First-principles data

The (111) surface plane of monoclinic PbCo₂(HPO₃)₃ in Cm, monoclinic (O termination above H, P (out of PO₂), 2 O, Co, 2 O, P and H and, on the other side, O termination above P, 2 O (out of PO₂), H and Pb) was studied in r2SCAN+U, where its mean surface energy equals 0.57 J/m² and its mean tensile surface stress averaged over directions equals 0.2 N/m. The (100) surface plane of spinel tritin tetranitride (a half layer of Sn termination above 2 N) was studied in r2SCAN meta-GGA, where its mean surface energy equals 1.78 J/m² and its mean tensile surface stress averaged over directions equals 0.6 N/m. Within r2SCAN meta-GGA, the (001) surface of HfNiCuSi2 in I-4m2 (ending in half a plane of Si over Hf and, on the other side, ending in half a plane of Si over NiCu) is found to have a mean surface energy of 2.02 J/m² and a mean tensile surface stress averaged over directions of 2.0 N/m. Within r2SCAN meta-GGA, the (001) surface plane of monoclinic Sr₃BiO₆ in P2₁/c, monoclinic (a half layer of O termination above O and SrBi and, on the other side, a half layer of O termination above O and Sr) is found to have a mean surface energy of 0.54 J/m² and a mean tensile surface stress averaged over directions of 0.4 N/m. The (0001) surface plane of 4Ha-niobium(IV) selenide (Se termination above Nb, Se, Se, Nb, Se and Se) was studied in r2SCAN+rVV10, where its mean surface energy equals 0.19 J/m², its cleavage energy equals 23.7 meV/Å² and its mean tensile surface stress averaged over directions equals 0.0 N/m. Within r2SCAN meta-GGA, the (010) surface plane of orthorhombic Y₄Ni₃Cu in Pmm2, orthorhombic (Y₂Ni₂ termination above Y₂NiCu and, on the other side, Y₂NiCu termination above Y₂Ni₂) is found to have a mean surface energy of 1.32 J/m² and a mean tensile surface stress averaged over directions of 0.6 N/m. The (100) surface plane of cubic Mg₆SnO₈ in Fm-3m, cubic (Mg₂SnO₄ termination above O and, on the other side, O termination above Mg₄O₂) was studied in r2SCAN meta-GGA, where its mean surface energy equals 1.04 J/m², its filled surface states above valence top equals 0.36 eV, its empty surface states below conduction bottom equals 1.04 eV and its mean tensile surface stress averaged over directions equals 2.7 N/m. Within r2SCAN meta-GGA, the (100) surface plane of tetragonal Ru₃Si in P4/mmm, tetragonal (RuSi termination above 2 Ru and, on the other side, 2 Ru termination above RuSi) is found to have a mean surface energy of 3.09 J/m² and a mean tensile surface stress averaged over directions of 2.9 N/m. Within r2SCAN meta-GGA, the (10-10) surface plane of hexagonal Hf₂Co₁₂P₇ in P-6, hexagonal (Co termination above P, Co and Co and, on the other side, Co termination above P and Hf) is found to have a mean surface energy of 2.05 J/m² and a mean tensile surface stress averaged over directions of 1.1 N/m. Within r2SCAN meta-GGA, the (111) surface plane of cubic CmPt₂ in Fd-3m, cubic (a half layer of Cm termination above Pt and, on the other side, a half layer of Cm termination above 3 Pt) is found to have a mean surface energy of 1.57 J/m² and a mean tensile surface stress averaged over directions of 0.4 N/m. Within r2SCAN meta-GGA, the (011) surface plane of orthorhombic HgCd₂O₃ in Imm2, orthorhombic (O termination above Cd and, on the other side, Hg termination above O) is found to have a mean surface energy of 0.87 J/m² and a mean tensile surface stress averaged over directions of -0.8 N/m. Within r2SCAN meta-GGA, the (10-10) surface of HfTe in P-6m2 (ending in Hf over Te and, on the other side, ending in Te over Hf) is found to have a mean surface energy of 1.33 J/m² and a mean tensile surface stress averaged over directions of -1.4 N/m.